DFT results

## reaction Al(CH3CH(CH2)CH3)(acac)* → Al(CH3CH(CH2)CH3)* + acac* on Al-terminated θ-CuAl2(001), acac: acetylacetonate
rev-vdW-DF2 results
remark: DFT didn't follow the whole path
Al-O bond length in the transition state (breaking bond): 2.73 Å
absolute value of the transition-state imaginary frequency, frozen slab: 44 cm^-1
net adsorbate charge at the transition state from Bader analysis: -1.94 e
zero-point energy correction to the forward activation energy: -0.04 eV

## dissociation Al(C2H5)(acac)* → Al(C2H5)* + acac* on the Al/Co-terminated CoAl(110) surface, acac: acetylacetonate
rev-vdW-DF2 results
remark: the saddle has no imaginary mode on a rigid slab; DFT didn't follow the whole path
Al-O bond length in the transition state (breaking bond): 2.37 Å
net adsorbate charge at the transition state from Bader analysis: -1.02 e
zero-point energy correction to the forward activation energy: -0.03 eV